{"formula": "Co2SnGe2", "sg": "P-3m1", "case": "constrained to the Co2GaGe2 lattice", "xc": "PBEsol", "ab-plane electron-phonon resistivity at room temperature [μΩ-cm]": 30.37, "phonon contribution to the c-axis resistivity at room temperature [μΩ-cm]": 36.23, "e-ph coupling constant": 0.275, "mean free path of electrons at room temperature [nm]": 7.572}
{"formula": "LaLu2Ga2", "sg": "I4/mmm", "xc": "PBEsol", "lowest zone-center optical phonon frequency (negative if imaginary) [cm⁻¹]": 58.55}
{"formula": "HgZn3S3Se", "sg": "P3m1", "xc": "r²SCAN", "hole effective mass m_h* harmonically averaged over directions [m0]": 0.412}
{"formula": "MoNi2Al", "sg": "P4/mmm", "xc": "r2SCAN+rVV10", "D(E) averaged from about 0.2 eV below to about 0.2 eV above E_F [states/eV per atom]": 0.834, "average v_F [10⁵ m/s]": 3.551}